Calculated properties

H-terminated Si(111) (one H per surface Si atom), etch step (*Si)SiHCl2 → *SiH + SiCl2(g) (SiCl2 leaving), simulation cell of 1.15 nm² by r2SCAN+rVV10 (remark: its k-points omit Γ, so the gap may be too wide) -> lowest unoccupied level of the slab (after the step, with any gaseous product gone, relative to vacuum) -3.62 eV